DFT results

[TASK] WMo3Te8 in Pmm2, #25, (010) in-plane biaxial strain of -1.6% (remark: doubtful): electron effective mass = 0.46 electron masses